compound & symmetry & system & functional & remark & E$_{vac}$ − E$_{CBM}$ [eV] & experiment \\
\hline
ScCu2AlO4 & P-3m1 & (11-20) surface, 6.0 Å film & LDA & - & 2.86 & - \\
BaFI & - & two-dimensional structure & PBE0@PBE & - & 1.77 & - \\
AgTaS$_3$ & Pnma & (001)-oriented surface, 6.1 Å thin film & HSE06@PBE & - & 4.66 & - \\
α-quartz germania & P3$_1$21 & (0001)-oriented surface, 13.3 Å thin film & HSE06 & - & 4.49 & - \\
ordered Ga$_{0.5}$Al$_{0.5}$As$_{0.5}$P$_{0.5}$ & Cm & (010)-oriented surface, 17.7 Å thin film & r²SCAN & - & 4.22 & - \\
Ge2Si3 & C2/m & (001) surface, 5.3 Å film, hydrogen-capped & r²SCAN & - & 2.96 & - \\
Sb$_2$SeTe$_2$ & R3m & two-dimensional structure, 1-layer slab & PBE+D3 & doubtful & 4.03 & - \\
corundum-type indium(III) oxide & - & (0001)-oriented surface, 7.2 Å thin film & PBE & - & 5.04 & In2O3 (Ia-3): electron affinity = 4.45 eV \\